MgO6Sn5 (space group P4mm, no. 99), biaxial ε_∥ = +0.75%, (001) plane by SCAN → mean electron effective mass 0.37 m_e
ordered Sn0.75Ge0.25O2 (space group Pmmm, no. 47) by DFT-PBE → volume 11.9 Å³/atom
Al2LuO6Y (space group R32, no. 155), (0001) biaxial strain, ε_∥ = +2%, ε_⊥ = 0 by DFT-PBE → mean electron effective mass 0.44 m_e
ordered PtGe0.125Si0.875 (space group Cm, no. 8), biaxial ε_∥ = -0.5%, (010) plane by DFT-PBEsol → calculated band gap 0.00 eV
Au2BiPPb (space group Amm2, no. 38) by DFT-PBE → formation energy 0.12 eV/atom
CdSSe2Zn2 (space group P3m1, no. 156) by DFT-PBEsol → volume 23.1 Å³/atom
wurtzite AlN (space group P63mc), +2% uniaxial strain along [11-20] by DFT-PBEsol → lattice constant a 3.115 Å, lattice constant c 4.962 Å, density 3.224 g/cm³, mean distance to the nearest neighbour 1.894 Å, shortest distance from N to its first shell of neighbours 1.894 Å, longest distance from N to its first shell of neighbours 1.906 Å; vs experimental value: unstrained AlN (P63mc): density 3.3 g/cm³ (ceramic, AlN > 97%); unstrained AlN (wurtzite, P63mc): a = 3.112, c = 4.981 Å
CoLiNbO4 (space group P4322, no. 95) by DFT-r2SCAN → net magnetic moment 0.43 μB/atom
trigonal Te (space group P3121), -2.25% uniaxial strain along [11-20] by PET-OMAD-S (machine-learned potential) → lowest optical phonon at the zone centre (negative if imaginary) 67.96 cm⁻¹
SnSi2C3 (space group I-4m2), +1.2% biaxial strain in the (001) plane by MACE-MPA-0+D3(BJ) (machine-learned potential) → energy relative to the unstrained cell 2.866 meV/atom, mean in-plane stress, positive in tension 3.151 GPa
BiTe (space group P-3m1), -1.2% biaxial strain in the (0001) plane by DFT (LDA) → energy relative to the unstrained cell 2.173 meV/atom, mean in-plane stress, positive in tension -0.882 GPa
Ge2La3N3O4 (space group Immm, no. 71) by MACE-MPA-0 (machine-learned potential) → lowest optical phonon at the zone centre (negative if imaginary) 50.77 cm⁻¹